Simulation summary

| Compound | Space group | Theory | Result |
|---|---|---|---|
| MnFeRh2 | Fm-3m | MS2 | density of states within about 0.4 eV of the Fermi level 0.578 states/eV per atom; spin polarisation near the Fermi level 24.97 %; largest spin moment on one atom 3.643 μB |
| Ga₂Al₃PAs₄ | I-4m2 | GGA-PBEsol | lowest optical phonon at the zone centre (negative if imaginary) 60.01 cm⁻¹ |
| Al₂PSb | P3m1 | r²SCAN | volume 24.7 Å³/atom |
| Ta3In5 | Im-3m | GGA-PBEsol | volume 19.6 Å³/atom |